Computed values

a-Ga-Zn-O (cation ratio Ga:Zn = 5:1), O atom (bonded to 3 Ga at 1.80 to 1.97 Å), quenched structure 1, no defects by HSE06 on r2SCAN geometries (remark: such values missed their lab check; a learned potential made the glass) => ¹⁷O quadrupole coupling C_Q (eQV_zz/h) 3.34 MHz
NaCl-type yttrium monobismuthide, DFT-r2SCAN optimised crystal structure by r2SCAN + Boltzmann transport with a constant mean free path (remark: this method missed its lab check; without dispersion, so weakly bound layers or chains may lie too far apart; the mean Hall coefficient's sign depends on the scattering that is assumed; the bands' parts of the mean Hall coefficient nearly cancel, so unequal scattering could change even its sign) => ordinary Hall effect (OHE) coefficient at 295 K (weak field, negative for electrons) -12.1 ×10⁻¹⁰ m³/C
gaseous MoCpF2, name: (cyclopentadienyl)difluoromolybdenum by r2SCAN-D4//ωB97X-D3(BJ) (remark: not checked against measurements; a ground state's spin is unsure) => vertical ionization energy 7.54 eV, adiabatic IE 6.93 eV, vertical electron affinity 0.93 eV, adiabatic electron affinity (EA_a) 1.22 eV
β-Si$_{3}$N$_{4}$(0001) surface with 6.0 NH$_{2}$ and 6.0 NH groups per nm², Hf atom (in C6H19HfN4; bonded to 3 N, and to 2 N of the surface) of the adsorbed product of the step N-Hf(NEtMe)3* + N2H4 → N-Hf(NEtMe)2(NHNH2)* + HNEtMe (earlier: Hf(NEtMe)4 binds at N-H and loses NEtMe as HNEtMe), adsorbate coverage of 0.67 per nm² by HSE06 ΔSCF on r2SCAN+rVV10 geometries (remark: its lab check passed, but had no case like this; its calibration, in a metal, may not carry over; the product may have lower forms; less sure for a transition metal in a compound) => binding energy E$_{b}$ of the hafnium 4f7/2 level with respect to the vacuum level of the surface without adsorbates (calibrated to one measured line) 19.14 eV
HCl + Si(OH)$_{3}$(OB(OH)$_{2}$) → BCl(OH)$_{2}$ + Si(OH)$_{4}$ (in water), solutes in molecular (undissociated) form, 1 M in pure water, implicit solvation only by ωB97M-V/SMD//B3LYP-D4 (remark: checked against only a few measurements) => free energy of reaction ΔG$_{r}$ (T = 25 °C) 25.1 kJ/mol, electronic energy of reaction 30.6 kJ/mol
the gas-phase reaction TaF3Cl2 → TaF2Cl2 + F by r2SCAN-D4//PBE0-D3(BJ) => bond dissociation energy at 298 K (as an enthalpy) 561.5 kJ/mol
reactant complex of the gas-phase oxidative addition NbCp(CO)3 + Si2H6 → Nb(SiH3)2Cp(CO)3, S = 0 by ωB97M-V//ωB97X-D3(BJ) (remark: not checked against measurements) => H − H(separated reactants) at 298 K -84.2 kJ/mol
aqueous Si(OH)F$_{2}$-CH$_{2}$SiH$_{3}$ + H2O reaction (Si–C cleavage, cluster model of SiC or SiCO), extra explicit H2O: 3, medium: pure water, mechanism: associative by ωB97M-V/SMD//B3LYP-D4 (remark: this method missed its lab check; the change with temperature is unreliable) => Gibbs energy of activation at 80 °C taken as the largest increase from the reactants or any preceding minimum 169.6 kJ/mol, log10(k$_{Eyring}$/s⁻¹) per bond at 80 °C in pure water -12.2, Gibbs energy of activation at 160 °C taken as the largest increase from the reactants or any preceding minimum 183.3 kJ/mol, log10(k$_{Eyring}$/s⁻¹) per bond at 160 °C in pure water -9.2
elementary step SiH(CH$_{3}$)$_{3}$* + * → Si(CH$_{3}$)$_{3}$* + H* on W(110) by r2SCAN+rVV10//rev-vdW-DF2 (remark: the same calculation in rev-vdW-DF2 missed its lab check; it probably has a faster way to split; no saddle was found on the path; a reactant or product has no intact minimum) => E$_{max}$ of the proposed path vs. gas-phase reactant -1.08 eV
zinc blende Al$_{0.83}$Sc$_{0.17}$N with compensating cation and N vacancies on 2.08% and 2.08% of their respective sites, stress-free, Al$_{39}$Sc$_{8}$N$_{47}$ SQS supercell, one configuration by r2SCAN+rVV10 => cell parameter a 4.451 angstrom
threefold-coordinated Ge defect (bonded to three Ge) to which H is added, near the interface of SiO$_{2}$ on (001)-oriented Ge, d$_{int}$ = 0.7 Å (in Ge, from interface #1) by r²SCAN (remark: one site in one model; a lower structure may be missing; not checked against measurements) => E$_{b}$(H) at constant q = 0 (vs. free H atom, E$_{b}$ > 0 means bound) 3.13 eV, BE relative to gas-phase atomic H (E$_{F}$ − E$_{V}$ = 0 in Ge, positive = favorable binding) 2.87 eV, binding energy relative to an isolated H atom with the Fermi level at Ge midgap (positive = bound) 2.74 eV, hydrogen binding energy referenced to the free atom for a Fermi level at the germanium conduction band edge (positive when bound) 2.61 eV
Si(111), with one F on each top Si atom, surface F atom (bonded to Hf of the adsorbate; 0.1 Å above the adsorbate-free surface's top heavy atom) beside reacted HfCl4 (split into Cl3FHf (with F from the slab, on F) and Cl (on Si)), coverage 0.87 per nm² by HSE06 ΔSCF on r2SCAN+rVV10 geometries (remark: its lab check passed, but had no case like this; an idealized termination; other products may be lower) => binding energy E$_{b}$ of the fluorine 1s level with respect to the vacuum level of the surface without adsorbates (calibrated to one measured line) 691.16 eV
gas-phase reaction PtI$_{2}$⁻ → PtI⁻ + I by ωB97M-V//ωB97X-D3(BJ) (remark: not checked against measurements) => 0 K dissociation energy 3.85 eV
penetration of atomic sulfur into the silicon-terminated (112) surface of tetragonal-phase MoSi$_{2}$, S coverage 1.2 × 10¹⁴ cm⁻², on-surface → subsurface (to 2.15 Å depth), lowest-energy site for each by rev-vdW-DF2 (remark: not checked against measurements; the saddle leads to a state with a displaced host atom) => E$_{a}$ (overall, without ZPE) 5.14 eV
vacancy-compensated Al-doped Pca2₁ ZrO$_{2}$, Al on 6.25% of cation sites and vacancies on 1.56% of O sites, single-domain (111) epitaxial film at -1% in-plane biaxial strain, single Zr$_{30}$Al$_{2}$O$_{63}$ SQS, 1 ∥ long axis, 3 ∥ polarization defined relative to the fluorite phase by GGA-PBEsol (remark: not checked against measurements; functionals disagree widely) => clamped-film piezoelectric coefficient d$_{33}$,f along the film normal -13.26 pm/V
Si(CH3)3(N(C(CH3)(NCH3))(CH3)) adsorbed on Co(0001) by r2SCAN+rVV10//rev-vdW-DF2 (remark: the same calculation in rev-vdW-DF2 missed its lab check) => adsorption energy E$_{ads}$ (negative = bound) -1.67 eV, energy of formation from CH$_{4}$(g), NH$_{3}$(g), SiH$_{4}$(g) and H$_{2}$(g) 3.92 eV
vdW bilayer of Ga$_{2}$Se$_{3}$ with α-In$_{2}$Se$_{3}$-type layers stacked AcBbA BcCaB and their four-coordinate sides in contact, registry given bottom first, anions in caps by rev-vdW-DF2 (remark: not checked against measurements) => VBM relative to the vacuum level above -6.175 eV, conduction band minimum relative to the top vacuum level -5.491 eV
CH$_{3}$-functionalized a-SiO$_{2}$ with 4.1 Si-CH$_{3}$ sites per nm², C atom (in C3H6O; bonded to O and 2 C, and to C of the surface) of reacted acetone (turned into C4H9O (with CH3 from the slab, on Si)), adsorbate coverage of 0.69 per nm² by r2SCAN+rVV10 (remark: one small patch, and a learned potential made the glass; other products may be lower) => r(C-O) 1.45 angstrom, C–C bond length 1.52 angstrom, C–C(surface) bond distance 1.52 angstrom, vertical distance above the highest heavy atom of the adsorbate-free surface 0.9 angstrom
Gd,Si-codoped polar orthorhombic (Pca2_1) ZrO$_{2}$ with Gd on 6.25% and Si on 3.12% of the cation sites and compensating vacancies on 1.56% of the O sites, no applied stress, random alloy modelled by one Zr$_{29}$Gd$_{2}$SiO$_{63}$ SQS, single-domain, axis convention: 1 the longest axis, 3 parallel to P on the fluorite-referenced branch by r2SCAN+rVV10 (remark: not checked against measurements) => piezoelectric modulus e$_{31}$ -0.49 C/m2, piezoelectric modulus e$_{32}$ -1.26 C/m2, piezoelectric modulus e$_{15}$ 0.14 C/m2, piezoelectric modulus e$_{24}$ 0.89 C/m2
Ca-substituted perovskite BaTiO$_{3}$ (3 Ca on Ba sites per 8 formula units), one SQS realization, cell and positions fully optimized at 0 GPa, Pmm2, axes a$_{pc}$ ≤ b$_{pc}$ ≤ c$_{pc}$ by GGA-PBEsol (remark: not checked against measurements; the perovskite cell's tilts and polarity may come from its cation order; the cell is polar, so this may be a frozen ferroelectric's response; includes local shifts around the defects) => ionic polarisation using formal charges 35.8 μC cm⁻²
initially bare bixbyite In2O3(111), after replacing 1.7 O per nm² by S, reaction O(surface) + H2S(g) → S(surface) + H2O(g), 1.78 nm² slab cell by r2SCAN+rVV10 (remark: not checked against measurements) => ΔE$_{r}$ averaged over coverage from 0 to this value -1.31 eV, mean ΔE$_{rxn}$ from 0.6 nm⁻² up to this coverage -1.28 eV
amorphous oxide with a metal composition of In:Ga:Zn = 10:1:1, In atom (with a share of the trapped electrons; neighbours O at 2.12, 2.18, 2.31 and 2.33 Å; nearest metal In at 3.03 Å; 3.92 Å from the defect) at interstitial H (charge -1; as a hydroxyl; nearest metals In at 2.6 Å, In at 2.6 Å, In at 2.8 Å, In at 2.9 Å and In at 3.0 Å) by HSE06 ΔSCF on r2SCAN geometries (remark: not checked against measurements; a learned potential made the glass; it may ionize in a larger cell; metals trap two of the electrons, and in HSE06 such forms are almost never as stable as charge +1; includes a lasting rearrangement of the glass; without the cell's charged background, about 0.2 eV higher per unit of positive charge) => ΔBE(In 3d) relative to the In mean in the defect-free film -0.33 eV
Mo on Nb's site in amorphous Ni60Nb40, mean over sites by PBEsol on r2SCAN geometries (remark: not checked against measurements; a learned potential made the glass; some hops differ from the host atom's; only 2 sites gave a value; sites were chosen for an easy hop of the host's atom) => binding energy of the solute–V_Nb pair at neighbouring sites (positive = bound) -0.17 eV
pair of neutral B and Ta atoms in vacuum, ΔE = E$_{pair}$ − ΣE_atom, lowest electronic state identified by scalar-relativistic CCSD(T) (remark: not checked against measurements; lacks spin-orbit coupling, which matters here) => potential energy of interaction with the atoms 0.7 Å apart 186.8 eV, potential energy of interaction with the atoms 0.8 Å apart 110.4 eV, potential energy of interaction with the atoms 0.9 Å apart 65.71 eV, potential energy of interaction with the atoms 1 Å apart 39.51 eV, potential energy of interaction with the atoms 1.1 Å apart 23.88 eV, potential energy of interaction with the atoms 1.2 Å apart 14.06 eV